First-principles data

crystal  space group  case  theory  remark  result
amorphous SiO2 with 4.1 OH/nm²  -  band of the rock of CH3 bonded to C (mixed with the C-C stretch of CH3 bonded to C; one mode per cell) at the reacting site before the step (O)2Hf(NEtMe)2* + H2O → (O)2Hf(NEtMe)(OH)* + HNEtMe (earlier: Hf(NEtMe)4 binds at O-H and loses NEtMe as HNEtMe, then the grafted group loses NEtMe as HNEtMe to another O-H), cell covering 1.5 square nanometres  DFT (PBEsol)  such values missed their lab check in r2SCAN+rVV10; one small patch, and a learned potential made the glass  harmonic wavenumber 1049 cm-1
pristine Mo(110)  -  band of the antisymmetric Mo-C stretch of C bonded to three Mo and O (mixed with the skeletal bend at C bonded to three Mo and O; one mode per cell) at the reacting site after the step CoCp(CO)2 → Co(C5H5)(CO)* + CO*, cell covering 1.1 square nanometres  r2SCAN+rVV10  such values missed their lab check in r2SCAN+rVV10; the product may have lower forms  harmonic wavenumber 332 cm-1; harmonic wavenumber with D in place of H 332 cm-1
pristine Ir(111)  -  band of the symmetric C-H stretch of CH3 bonded to Si (3 modes per cell) at the reacting site after the step SiHMe3 → SiMe3* + H*, cell covering 1.0 square nanometres  DFT (PBEsol)  such values missed their lab check in r2SCAN+rVV10; the product may have lower forms  harmonic wavenumber (intensity-weighted mean) 2910 cm-1
bare Rh(111)  -  band of the antisymmetric Rh-N stretch of NH2 bonded to two Rh (2 modes per cell) at the reacting site after the step N2H4 → NH2* + NH2* (N2H4 dissociates at its N-N bond), 1.0 nm² cell  rev-vdW-DF2  such values missed their lab check in r2SCAN+rVV10; the product may have lower forms  harmonic wavenumber (intensity-weighted mean) 354 cm-1
cubic BN  No. 216  substitutional oxygen on the nitrogen site neighboring a hydrogen interstitial defect, charge 0, C3v symmetry, local vibrational mode: the highest of 2, mainly a stretch of B-H  RPBE at r2SCAN's lattice  -  harmonic wavenumber 2981 cm-1
amorphous Si3N4 with 4.3 NH2/nm² and 4.3 NH/nm²  -  band of the antisymmetric N-H stretch of hydrogen-bonded NH2 bonded to Si (one mode per cell) at the reacting site after the step N-H* + HfCl4 → N-HfCl3* + HCl, cell covering 1.2 square nanometres  r2SCAN+rVV10  such values missed their lab check in r2SCAN+rVV10; one small patch, and a learned potential made the glass; the product may have lower forms  harmonic wavenumber 3622 cm-1; harmonic wavenumber with D in place of H 2670 cm-1
NH2/H-terminated AlN(10-10) (one NH2 on each surface Al, one H on each surface N)  -  band of the wag of NH2 bonded to Al (mixed with the rock of NH2 bonded to Al; the higher in wavenumber of 2 such; one mode per cell) at the reacting site before the step N-H* + N-Hf(NH2)3* → (N)2Hf(NH2)2* + NH3 (earlier: HfCl4 binds at N-H and loses Cl as HCl, then NH3 replaces the grafted group's Cl with NH2, releasing HCl (three times)), cell covering 0.9 square nanometres  rev-vdW-DF2  -  harmonic wavenumber 672 cm-1
pristine Ru(0001)  -  band of the skeletal bend at C bonded to Ni and O (mixed with the skeletal bend at Ni bonded to three C and three Ru; 2 modes per cell) at the reacting site after the step Ni(CO)4 → Ni(CO)3* + CO*, cell covering 1.0 square nanometres  DFT (PBEsol)  such values missed their lab check in r2SCAN+rVV10; the product may have lower forms  harmonic wavenumber (intensity-weighted mean) 379 cm-1